DFT results

clean Pt(111) surface, reaction HfCl4 → HfCl3* + Cl* at a full inhibitor layer of pyridine (bound by pyridine → C5H4N* + ½ H2; 4.2 per nm²), 10 Pa gas pressure, 1.67 nm² cell
functional: transition-state theory on rev-vdW-DF2//r²SCAN+rVV10
remark: not checked against measurements; the inhibitors move aside, over an unknown barrier; with estimated vibrations
Arrhenius activation energy of the reaction from the adsorbed state (250 °C): 1.81 eV
log10 of the rate constant of the reaction from the adsorbed state in s⁻¹ (250 °C): -4.3
log10 of the reverse rate constant in s⁻¹ (250 °C): 12.2
log10 of the forward rate per site in s⁻¹, ignoring the reverse reaction (250 °C): -14.1

amorphous WO3 with 4.1 OH per nm² (a model of tungsten's native oxide), carrying the product of MoO2(acac)2 → MoO2(acac)* + acac*, reaction MoO2(acac)* + H2 → MoHO2* + Hacac, 1.46 nm² cell, gas at 10 Pa
functional: transition-state theory on ωB97M-V//r²SCAN+rVV10
remark: not checked against measurements; one patch of a glass that a learned potential made; the precursor's own reaction is doubtful
Arrhenius activation energy of the reaction from the adsorbed state (250 °C): 1.29 eV
log10 of the rate constant of the reaction from the adsorbed state in s⁻¹ (250 °C): -2.3
log10 of the reverse rate constant in s⁻¹ (250 °C): 10.5
log10 of the reaction probability per collision (250 °C): -15.1

a-HfO2 with an OH site density of 6.7 sites/nm², reaction O-H* + HfCl4 → O-HfCl3* + HCl at a full inhibitor layer of butyltrihydroxysilane (bound by Si(nBu)(OH)3 + OH* → SiC4H11O3* + H2O; 4.2 per nm²), less one molecule per cell,, 10 Pa gas pressure, 1.19 nm² cell
functional: transition-state theory on HSE06-D3(BJ)//r²SCAN+rVV10
remark: not checked against measurements; from a constrained structure, not a true saddle; one patch of a glass that a learned potential made; the reference layer relaxed to a lower form; with estimated vibrations
Arrhenius activation energy of the reaction from the adsorbed state (250 °C): 1.18 eV
log10 of the rate constant of the reaction from the adsorbed state in s⁻¹ (250 °C): 0.9
log10 of the reaction probability per collision (250 °C): -0.3

clean TiN(100) surface, reaction [C2H4S2]H* + MoO2Cl2 → [C2H4S2]MoO2Cl* + HCl at a full inhibitor layer of 1,2-ethanedithiol (bound by ethanedithiol → C2H5S2* + ½ H2; 3.4 per nm²), 10 Pa gas pressure, 1.78 nm² cell
functional: transition-state theory on rev-vdW-DF2//r²SCAN+rVV10
remark: not checked against measurements; a higher saddle may lie on the way; an unconfirmed saddle; the reference layer relaxed to a lower form; with estimated vibrations
Arrhenius activation energy of the reaction from the adsorbed state (400 °C): 0.79 eV
log10 of the rate constant of the reaction from the adsorbed state in s⁻¹ (400 °C): 7.3
log10 of the reaction probability per collision (400 °C): -1.1

bare W(110), reaction Ru(tmm)(CO)3 → C7H5O3Ru* + H* (by C-H scission; Ru(tmm)(CO)3 = tricarbonyl(trimethylenemethane)ruthenium) at a full inhibitor layer of butanethiol (bound by BuSH → C4H9S* + ½ H2; 6.1 per nm²), 1.48 nm² cell, gas at 10 Pa
functional: transition-state theory on rev-vdW-DF2//r²SCAN+rVV10
remark: not checked against measurements; a structure isn't fully relaxed; from a constrained structure, not a true saddle; with estimated vibrations
Arrhenius activation energy of the reaction from the adsorbed state (250 °C): 4.61 eV
log10 of the rate constant of the reaction from the adsorbed state in s⁻¹ (250 °C): -34.0
log10 of the reaction probability per collision (250 °C): -50.2

bare Ir(111), reaction Hf(NMe2)4 → C8H23HfN4* + H* (by C-H scission; Hf(NMe2)4 = tetrakis(dimethylamido)hafnium) at a full inhibitor layer of (dimethylamino)trimethylsilane (bound by SiMe3(NMe2) → SiC5H14N* + ½ H2; 1.9 per nm²), 1.59 nm² cell, gas at 10 Pa
functional: transition-state theory on rev-vdW-DF2//r²SCAN+rVV10
remark: not checked against measurements; with estimated vibrations
Arrhenius activation energy of the reaction from the adsorbed state (250 °C): 1.13 eV
log10 of the rate constant of the reaction from the adsorbed state in s⁻¹ (250 °C): -3.2
log10 of the reverse rate constant in s⁻¹ (250 °C): 8.9
log10 of the reaction probability per collision (250 °C): -16.5

amorphous SiO2 with 4.1 OH per nm², reaction OH* + Si(OH)(OtBu)3 → C12H27O4Si* + H2O (Si(OH)(OtBu)3 = tris(tert-butoxy)(hydroxy)silane) at a full inhibitor layer of (dimethylamino)trimethylsilane (bound by SiMe3(NMe2) + H* → SiC3H9* + C2H7N; 2.8 per nm²), 1.45 nm² cell, gas at 10 Pa
functional: transition-state theory on rev-vdW-DF2//r²SCAN+rVV10
remark: not checked against measurements; one patch of a glass that a learned potential made; the slab has a lower form; with estimated vibrations
Arrhenius activation energy of the reaction from the adsorbed state (250 °C): 2.92 eV
log10 of the rate constant of the reaction from the adsorbed state in s⁻¹ (250 °C): -15.6
log10 of the reaction probability per collision (250 °C): -29.9

bare Cu(111), reaction [C7H5O2]* + HfCl4 → Cl* + [C7H5O2]HfCl3* at a full inhibitor layer of benzoic acid (bound by PhCOOH → C7H5O2* + ½ H2; 5.4 per nm²), less one molecule per cell,, 1.48 nm² cell, gas at 10 Pa
functional: transition-state theory on r²SCAN+rVV10
remark: not checked against measurements; from a constrained structure, not a true saddle; the top may be a constrained point on the way into the layer; with estimated vibrations
Arrhenius activation energy of the reaction from the adsorbed state (250 °C): 1.01 eV
log10 of the prefactor of the reaction from the adsorbed state in s⁻¹ (250 °C): 13.1
log10 of the rate constant of the reaction from the adsorbed state in s⁻¹ (250 °C): 3.4
log10 of the reverse rate constant in s⁻¹ (250 °C): -6.6
log10 of the reaction probability per collision (250 °C): -10.6